DFT results

Calculations on the aqueous cleavage of the Si-N bond of SiCl(OH)2-NHSiH3 (a cluster model of nitride with leftover Cl) by HF with H3PO4 (3 extra explicit H2O, [preassociated etchant] = 1 M, associative mechanism) with ωB97M-V/SMD//B3LYP-D4 (remark: this method missed its lab check) yield a Gibbs energy of the reactant complex relative to the separated reactants (25 °C) of 16.2 kJ/mol, a Gibbs energy of the first intermediate relative to the separated reactants (adduct, 25 °C) of 47.6 kJ/mol, a Gibbs energy of the second intermediate relative to the separated reactants (adduct, 25 °C) of 15.4 kJ/mol, a Gibbs energy of the third transition state relative to the separated reactants (Si-F forms and 2 H transfers, 25 °C) of 44.8 kJ/mol, a Gibbs energy of the third intermediate relative to the separated reactants (adduct, 25 °C) of -15.6 kJ/mol and a Gibbs energy of the fourth transition state relative to the separated reactants (Si-O breaks, 25 °C) of 25.5 kJ/mol.
Calculations on the aqueous cleavage of the Si-C bond of SiF$_{3}$-C$_{6}$H$_{5}$ (a cluster model of a low-k film, as made or after a plasma) by HF (with 3 extra explicit water molecules and 1 M etchant, via an associative route) with r2SCAN-D4/SMD//B3LYP-D4 (remark: this method missed its lab check) yield a Gibbs energy of the reactant complex relative to the separated reactants (25 °C) of 20.0 kJ/mol, a Gibbs energy of the first transition state relative to the separated reactants (Si-F forms and H transfer, 25 °C) of 28.6 kJ/mol, a Gibbs energy of the intermediate relative to the separated reactants (adduct, 25 °C) of 6.5 kJ/mol, a Gibbs energy of the second transition state relative to the separated reactants (Si-C breaks and 2 H transfers, 25 °C) of 93.3 kJ/mol and a Gibbs energy of the product complex relative to the separated reactants (25 °C) of -93.9 kJ/mol.
Calculations on the aqueous cleavage of the Al-As bond of AlCl2(H2O)-AsH2 (a cluster model of AlAs) by HF (3 further explicit waters, etchant at 1 mol/L, direct path with no adduct) with ωB97M-V/C-PCM//B3LYP-D4 (remark: this method missed its lab check; includes the metal's uptake of water; the metal may hold too few waters) yield a Gibbs energy of the reactant complex relative to the separated reactants (25 °C) of -2.8 kJ/mol, a Gibbs energy of the first transition state relative to the separated reactants (H transfer, 25 °C) of 10.9 kJ/mol, a Gibbs energy of the intermediate relative to the separated reactants (with the bond whole and no new group other than water on the metal, 25 °C) of -67.1 kJ/mol, a Gibbs energy of the second transition state relative to the separated reactants (Al-F forms, Al-As breaks and 2 H transfers, 25 °C) of 8.8 kJ/mol and a Gibbs energy of the product complex relative to the separated reactants (25 °C) of -115.5 kJ/mol.
Calculations on H$_{3}$PO$_{4}$-mediated Si–N bond cleavage in the Si(NH$_{2}$)$_{2}$(OH)-NHSiH$_{3}$ cluster model of SiN_x in water (with 4 extra explicit water molecules and 1 M etchant, via an associative route) with ωB97M-V/SMD//B3LYP-D4 (remark: this method missed its lab check) yield a Gibbs energy of the reactant complex relative to the separated reactants (25 °C) of -1.6 kJ/mol, a Gibbs energy of the first intermediate relative to the separated reactants (adduct, 25 °C) of -35.5 kJ/mol, a Gibbs energy of the second transition state relative to the separated reactants (3 H transfers, 25 °C) of -18.7 kJ/mol, a Gibbs energy of the second intermediate relative to the separated reactants (adduct, 25 °C) of -61.7 kJ/mol, a Gibbs energy of the third transition state relative to the separated reactants (Si-O forms, 25 °C) of -31.5 kJ/mol and a Gibbs energy of the third intermediate relative to the separated reactants (adduct, 25 °C) of -33.1 kJ/mol.
Calculations on HF$_{2}$⁻ attack on a Ge(OH)$_{3}$-OGe(OH)$_{3}$ cluster representing GeO$_{2}$ with Ge–O bond rupture in aqueous medium (no additional explicit waters, 1 M etchant, associative pathway) with ωB97M-V/C-PCM//B3LYP-D4 (remark: this method missed its lab check; with so few waters the separated reactants lie too high, so the etchant seems too reactive) yield a Gibbs energy of the reactant complex relative to the separated reactants (25 °C) of -18.1 kJ/mol, a Gibbs energy of the first transition state relative to the separated reactants (Ge-F forms, 25 °C) of -10.6 kJ/mol, a Gibbs energy of the intermediate relative to the separated reactants (adduct, 25 °C) of -24.2 kJ/mol and a Gibbs energy of the product complex relative to the separated reactants (25 °C) of -44.6 kJ/mol.
Calculations on the aqueous cleavage of the Si-O bond of Si(OH)2F-OH by F⁻ with NH4⁺ (3 extra explicit H2O, [preassociated etchant] = 1 M, associative mechanism) with ωB97M-V/SMD//B3LYP-D4 (remark: this method missed its lab check) yield a Gibbs energy of the reactant complex relative to the separated reactants (25 °C) of 3.8 kJ/mol, a Gibbs energy of the first transition state relative to the separated reactants (Si-F forms, 25 °C) of 22.2 kJ/mol, a Gibbs energy of the first intermediate relative to the separated reactants (adduct, 25 °C) of -3.3 kJ/mol, a Gibbs energy of the third transition state relative to the separated reactants (Si-O breaks and H transfer, 25 °C) of 46.8 kJ/mol and a Gibbs energy of the product complex relative to the separated reactants (25 °C) of 14.6 kJ/mol.
With ωB97M-V/C-PCM//B3LYP-D4, we obtain for the aqueous cleavage of the Si-H bond of Si(SiH3)3-H (a cluster model of silicon) by F⁻ (4 further explicit waters, etchant at 1 mol/L, associative path) (remark: this method missed its lab check) a Gibbs energy of the reactant complex relative to the separated reactants (25 °C) of 33.4 kJ/mol, a Gibbs energy of the first transition state relative to the separated reactants (Si-F forms, 25 °C) of 60.9 kJ/mol, a Gibbs energy of the intermediate relative to the separated reactants (adduct, 25 °C) of 55.1 kJ/mol, a Gibbs energy of the second transition state relative to the separated reactants (Si-H breaks and H transfer, 25 °C) of 129.2 kJ/mol and a Gibbs energy of the product complex relative to the separated reactants (25 °C) of -3.4 kJ/mol.
With PBE0-D3(BJ)/SMD//B3LYP-D4, we obtain for Si-Si oxidation in the Si(SiH$_{3}$)$_{2}$F-SiH$_{3}$ silicon cluster model by H$_{2}$SO$_{5}$(aq) (3 additional explicit water molecules, 1 M preassociated etchant, stepwise oxidation) (remark: this method missed its lab check) a Gibbs energy of the reactant complex relative to the separated reactants (25 °C) of 27.5 kJ/mol, a Gibbs energy of the intermediate relative to the separated reactants (adduct, 25 °C) of 87.7 kJ/mol, a Gibbs energy of the second transition state relative to the separated reactants (Si-O forms, Si-Si breaks, O-O breaks and H transfer, 25 °C) of 98.4 kJ/mol and a Gibbs energy of the product complex relative to the separated reactants (25 °C) of -472.0 kJ/mol.
Calculations on the wet-etch step in which aqueous F⁻ breaks the Si-O bond of the SiO$_{2}$ cluster model Si(OSiH$_{3}$)(OH)$_{2}$-OSiH$_{3}$ (no additional explicit waters, 1 M etchant, associative pathway) with PBE0-D3(BJ)/SMD//B3LYP-D4 (remark: this method missed its lab check; with so few waters the separated reactants lie too high, so the etchant seems too reactive) yield a Gibbs energy of the reactant complex relative to the separated reactants (25 °C) of -44.6 kJ/mol, a Gibbs energy of the first transition state relative to the separated reactants (Si-F forms, 25 °C) of -20.6 kJ/mol, a Gibbs energy of the intermediate relative to the separated reactants (adduct, 25 °C) of -47.9 kJ/mol, a Gibbs energy of the second transition state relative to the separated reactants (Si-O breaks, 25 °C) of -6.9 kJ/mol and a Gibbs energy of the product complex relative to the separated reactants (25 °C) of -36.6 kJ/mol.
Calculations on OH⁻ attack on a MoO$_{2}$(OH)-OMoO$_{2}$OH cluster representing MoO$_{3}$ with Mo–O bond rupture in aqueous medium (microsolvated by 2 additional H2O, c(etchant) = 1 mol/L, bond hydrolysis) with PBE0-D3(BJ)/SMD//B3LYP-D4 (remark: this method missed its lab check; includes the metal's uptake of water; the metal may hold too few waters; forms with a further bridge, which can be much lower, were left out) yield a Gibbs energy of the reactant complex relative to the separated reactants (25 °C) of -117.0 kJ/mol, a Gibbs energy of the transition state relative to the separated reactants (Mo-O breaks, 25 °C) of -79.5 kJ/mol and a Gibbs energy of the product complex relative to the separated reactants (25 °C) of -95.9 kJ/mol.
Calculations on the breaking of the Si–O bond by an aqueous OH⁻ ion in a Si(OH)$_{3}$-OSi(NH$_{2}$)$_{3}$ cluster representing silicon oxynitride (with 3 extra explicit water molecules and 1 M etchant, via an associative route) with ωB97M-V/SMD//B3LYP-D4 (remark: this method missed its lab check) yield a Gibbs energy of the reactant complex relative to the separated reactants (25 °C) of -10.0 kJ/mol, a Gibbs energy of the first transition state relative to the separated reactants (Si-O forms, 25 °C) of 46.3 kJ/mol, a Gibbs energy of the intermediate relative to the separated reactants (adduct, 25 °C) of 12.4 kJ/mol, a Gibbs energy of the second transition state relative to the separated reactants (Si-O breaks, 25 °C) of 30.2 kJ/mol and a Gibbs energy of the product complex relative to the separated reactants (25 °C) of -6.3 kJ/mol.
With ωB97M-V/C-PCM//B3LYP-D4, we obtain for H$_{3}$PO$_{4}$-mediated Si–N bond cleavage in the Si(OH)$_{3}$-NH$_{2}$ cluster model of SiN_x in water (with 6 extra explicit water molecules and 1 M etchant, via an associative route) (remark: this method missed its lab check) a Gibbs energy of the reactant complex relative to the separated reactants (25 °C) of 0.8 kJ/mol, a Gibbs energy of the intermediate relative to the separated reactants (adduct, 25 °C) of -10.6 kJ/mol, a Gibbs energy of the second transition state relative to the separated reactants (Si-N breaks, 25 °C) of 12.1 kJ/mol and a Gibbs energy of the product complex relative to the separated reactants (25 °C) of -61.3 kJ/mol.
With ωB97M-V/SMD//B3LYP-D4, we obtain for HF$_{2}$⁻-mediated Si–N bond breaking in the SiF$_{3}$-NHSi(NH$_{2}$)$_{3}$ cluster model of silicon nitride in water (with 3 extra explicit water molecules and 1 M etchant, via an associative route) (remark: this method missed its lab check) a Gibbs energy of the reactant complex relative to the separated reactants (25 °C) of 23.6 kJ/mol, a Gibbs energy of the first transition state relative to the separated reactants (Si-F forms, 25 °C) of 36.4 kJ/mol, a Gibbs energy of the first intermediate relative to the separated reactants (adduct, 25 °C) of -45.4 kJ/mol, a Gibbs energy of the second transition state relative to the separated reactants (Si-F forms, 25 °C) of -14.1 kJ/mol, a Gibbs energy of the second intermediate relative to the separated reactants (adduct, 25 °C) of -49.0 kJ/mol and a Gibbs energy of the third transition state relative to the separated reactants (H transfer, 25 °C) of -23.9 kJ/mol.
With ωB97M-V/C-PCM//B3LYP-D4, we obtain for Si-Si oxidation in the Si(OH)$_{3}$-SiH$_{2}$SiH$_{3}$ silicon cluster model by H$_{2}$O$_{2}$(aq) (reactants plus 3 explicit H2O, etchant conc. 1 M, multistep oxidative route) (remark: this method missed its lab check) a Gibbs energy of the reactant complex relative to the separated reactants (25 °C) of 18.8 kJ/mol, a Gibbs energy of the first transition state relative to the separated reactants (Si-O forms and H transfer, 25 °C) of 74.7 kJ/mol, a Gibbs energy of the intermediate relative to the separated reactants (adduct, 25 °C) of 70.9 kJ/mol, a Gibbs energy of the second transition state relative to the separated reactants (Si-O forms, Si-Si breaks, O-O breaks and H transfer, 25 °C) of 109.2 kJ/mol and a Gibbs energy of the product complex relative to the separated reactants (25 °C) of -528.2 kJ/mol.
Calculations on the aqueous oxidation of the Si-H bond of Si(OH)-H on an edge of a ten-atom cage cut from silicon and capped with H, as on a (100) face (a cluster model of silicon) by peracetic acid with HF (3 additional explicit water molecules, 1 M preassociated etchant, stepwise oxidation) with PBE0-D3(BJ)/SMD//B3LYP-D4 (remark: this method missed its lab check) yield a Gibbs energy of the reactant complex relative to the separated reactants (25 °C) of 14.1 kJ/mol, a Gibbs energy of the first transition state relative to the separated reactants (Si-O forms and 2 H transfers, 25 °C) of 54.6 kJ/mol, a Gibbs energy of the intermediate relative to the separated reactants (adduct, 25 °C) of 40.9 kJ/mol, a Gibbs energy of the second transition state relative to the separated reactants (H-O forms, Si-H breaks, O-O breaks and 4 H transfers, 25 °C) of 82.8 kJ/mol and a Gibbs energy of the product complex relative to the separated reactants (25 °C) of -430.0 kJ/mol.
With ωB97M-V/C-PCM//B3LYP-D4, we obtain for the reaction of Si(SiH$_{3}$)$_{2}$F-SiH$_{3}$ with H$_{2}$O$_{2}$/HCl in water (Si-Si bond oxidation, silicon cluster model) (extra explicit H2O: 3, etchant: 1 M and preassociated, oxidation: single-step) (remark: this method missed its lab check) a Gibbs energy of the reactant complex relative to the separated reactants (25 °C) of 23.0 kJ/mol, a Gibbs energy of the transition state relative to the separated reactants (2 Si-O bonds form, Si-Si breaks, O-O breaks and 2 H transfers, 25 °C) of 115.0 kJ/mol and a Gibbs energy of the product complex relative to the separated reactants (25 °C) of -507.2 kJ/mol.